Within r²SCAN, TiTaPd$_{2}$ (P4/mmm) (remark: metallic, and in good metals electrons carry most of the heat) is found to have a bulk/shear modulus ratio of 2.65, a longitudinal sound velocity v$_{L}$ of 4.99 km/s, a transverse sound velocity of 2.50 km/s, an average acoustic velocity of 2.80 km/s, a Debye temp. of 333 K and a minimum lattice thermal conductivity of 0.88 W m-1 K-1.
Within r²SCAN, Y$_{2}$CrC$_{2}$ (C2/m) (remark: metallic, and in good metals electrons carry most of the heat) is found to have a bulk/shear modulus ratio of 1.62, a longitudinal sound velocity v$_{L}$ of 6.23 km/s, a transverse sound velocity of 3.63 km/s, an average acoustic velocity of 4.02 km/s, a Debye temp. of 472 K and a minimum lattice thermal conductivity of 1.2 W m-1 K-1.
Within r²SCAN+rVV10, Nb2CSe2 (P-3m1) (remark: metallic, and in good metals electrons carry most of the heat) is found to have a bulk/shear modulus ratio of 1.42, a longitudinal sound velocity v$_{L}$ of 4.51 km/s, a transverse sound velocity of 2.72 km/s, an average acoustic velocity of 3.00 km/s, a Debye temp. of 345 K and a minimum lattice thermal conductivity of 0.82 W m-1 K-1.
Within r²SCAN, ThTi$_{2}$O$_{6}$ (C2/c) is found to have a bulk/shear modulus ratio of 2.39, a longitudinal sound velocity v$_{L}$ of 6.52 km/s, a transverse sound velocity of 3.38 km/s, an average acoustic velocity of 3.78 km/s, a Debye temp. of 489 K and a minimum lattice thermal conductivity of 1.4 W m-1 K-1.
Within r²SCAN, MgHgS$_{2}$ (I$\bar{4}$2d) is found to have a bulk/shear modulus ratio of 3.33, a longitudinal sound velocity v$_{L}$ of 4.08 km/s, a transverse sound velocity of 1.89 km/s, an average acoustic velocity of 2.13 km/s, a Debye temp. of 219 K and a minimum lattice thermal conductivity of 0.52 W m-1 K-1.
Mg$_{5}$Al$_{2}$ (Ibam) was studied in r²SCAN (remark: metallic, and in good metals electrons carry most of the heat), where its bulk/shear modulus ratio equals 1.91, its longitudinal sound velocity v$_{L}$ equals 6.44 km/s, its transverse sound velocity equals 3.58 km/s, its average acoustic velocity equals 3.98 km/s, its Debye temp. equals 429 K and its minimum lattice thermal conductivity equals 0.99 W m-1 K-1.
Within r²SCAN, Ba5Si2N6 (P212121) is found to have a bulk/shear modulus ratio of 2.62, a longitudinal sound velocity v$_{L}$ of 4.29 km/s, a transverse sound velocity of 2.16 km/s, an average acoustic velocity of 2.42 km/s, a Debye temp. of 270 K and a minimum lattice thermal conductivity of 0.68 W m-1 K-1.
Ti2IrAuAl2 (P-6m2) was studied in r²SCAN (remark: metallic, and in good metals electrons carry most of the heat), where its bulk/shear modulus ratio equals 2.77, its longitudinal sound velocity v$_{L}$ equals 4.98 km/s, its transverse sound velocity equals 2.46 km/s, its average acoustic velocity equals 2.76 km/s, its Debye temp. equals 329 K and its minimum lattice thermal conductivity equals 0.88 W m-1 K-1.